Calculated properties

crystal	system	functional	remark	log10(r_net / s⁻¹) per site at 150 °C, competing reactions neglected	log10(r_net / s⁻¹) per site at 250 °C, competing reactions neglected	log10(r_net / s⁻¹) per site at 350 °C, competing reactions neglected
amorphous SiO2 with 4.1 OH per nm²	reaction O-H* + HfCl4 → O-HfCl3* + HCl at a full inhibitor layer of tris(dimethylamino)(methyl)silane (bound by SiMe(NMe2)3 + H* → SiC5H15N2* + C2H7N; 1.4 per nm²), 1.45 nm² cell, gas at 10 Pa	transition-state theory on optB88-vdW//r2SCAN+rVV10	not checked against measurements; one patch of a glass that a learned potential made; the slab has a lower form; with estimated vibrations	1.5	1.3	1.2